| Compound | Symmetry | Functional | Remark | Result |
|---|---|---|---|---|
| FeO(SeO4) | P4/n | r2SCAN+U | - | heat of formation -0.82 eV atom⁻¹ |
| Br6CoZr | R3 | r2SCAN+U | the magnetic order is undecided | highest magnetic moment on any atom 2.67 μB; saturation magnetisation μ_0M_s 0.00 T; energy change from FM to the most stable non-FM ordering 0.0 meV per magnetic atom |
| cubic CsPbBr3 | Pm-3m | r2SCAN+rVV10 | - | Pb s character of the valence band edge 30 % |
| Ni4Sb4Th3 | I-42m | r2SCAN | - | heat of formation -0.68 eV atom⁻¹ |
| Cu2TeS3 | P31m | r2SCAN+rVV10 | - | computed lowest direct bandgap 1.17 eV |
| BiInS3 | Pnma | PBE | - | mean atomic volume 25.3 A^3/atom |
| Be2Mg2N4Zr | R-3m | r2SCAN | - | mean atomic volume 9.4 A^3/atom |
| BClO3Si | R3 | optB86b-vdW | - | computed ΔE (lowest direct gap − fundamental gap, free-standing 1L) 0.00 eV; monolayer ionization potential 8.07 eV; vacuum level difference across the freestanding monolayer 0.45 eV; computed band gap shift of the free-standing single layer relative to the bulk 0.28 eV; net magnetic moment per unit area of a freestanding monolayer 0 μB per nm² |
| LuNa2O4Y | C2/c | HSE06 | - | magnetic moment per atom 0.00 μB per atom |
| Mn3N4Si | I-42m | r2SCAN | - | formation energy with respect to competing phases 102 meV per atom; D(EF) 0.25 per eV per atom |
| Al4CeSc3 | R-3m | r2SCAN | - | highest magnetic moment on any atom 0.82 μB; saturation magnetisation μ_0M_s 0.00 T; magnitude of the spin polarization at the Fermi level 0.0 %; energy change from FM to the most stable non-FM ordering -7 meV per magnetic atom |
| AlGeSc2Ti | P4mm | PBE | - | computed E_gap 0.00 eV |